Compound, Case, Functional, Remark, Result
substitutional hydrogen on an oxygen site (H_O) in amorphous SnO2, "12 sampled sites that can trap electrons, Fermi level at the conduction band minimum", HISS, a learned potential made the glass; not checked against measurements, fraction of sites for which q = +1 is the stable charge state 100 %
one H atom captured in an O vacancy in a-InGaZnO_x (In:Ga:Zn = 3:1:1), "20 sampled sites that can trap electrons, Fermi level at the conduction band minimum", HSE06 (relaxed in HSE06), a learned potential made the glass; not checked against measurements, fraction of sites for which q = +1 is the stable charge state 100 %
one H atom captured in an O vacancy in a-InSnZnO_x (In:Sn:Zn = 1:1:1), "12 sampled sites that can trap electrons, Fermi level at the conduction band minimum", r2SCAN, a learned potential made the glass; not checked against measurements, fraction of sites for which q = +1 is the stable charge state 100 %
"O vacancy with one H inside, in amorphous InTiO (cation ratio In:Ti = 5:1)", "10 sampled sites that can trap electrons, Fermi level at the conduction band minimum", HSE06 (relaxed in HSE06), "a learned potential made the glass; not checked against measurements; single trapped electrons weren't searched, and may be lower in hybrids", fraction of sites for which q = +1 is the stable charge state 100 %
amorphous indium aluminum zinc oxide (In:Al:Zn = 3:1:2 in atomic ratio) with interstitial hydrogen, "18 sampled sites that can trap electrons, Fermi level at the conduction band minimum", HISS, a learned potential made the glass; not checked against measurements, fraction of sites for which q = +1 is the stable charge state 83 %; fraction of sites for which q = -1 is the stable charge state 17 %
interstitial H in amorphous In2O3 (in cells of 150 atoms), "18 sampled sites that can trap electrons, Fermi level at the conduction band minimum", DD-PBE0, a learned potential made the glass; not checked against measurements, fraction of sites for which q = +1 is the stable charge state 100 %